[r2SCAN+rVV10] isolated slab with 7 metal-atom layers built from bulk ferroelectric Pca21 Hf0.5Zr0.5O2 in the (100) orientation, clean slab, c as the polar axis, Hf layers alternating with Zr layers (remark: not checked against measurements): fraction of the bulk polar displacement present at the slab centre, along the bulk polar direction = 87 %, magnitude of the in-plane cation–anion polar displacement at the film center = 0.250 Å, relative cation–anion displacement at the centre of the film (positive for cations shifted towards the positive surface) = 0.006 Å
[r2SCAN+rVV10] isolated slab with 4 metal-atom layers built from bulk ferroelectric Pca21 HfO2 in the (001) orientation, polar c axis, F⁻ adsorption on the positive face and F-for-O substitution on the negative face, 1 of each per 26 Å² surface cell (remark: not checked against measurements): fraction of the bulk polar displacement present at the slab centre, along the bulk polar direction = 112 %, magnitude of the in-plane cation–anion polar displacement at the film center = 0.032 Å, relative cation–anion displacement at the centre of the film (positive for cations shifted towards the positive surface) = 0.323 Å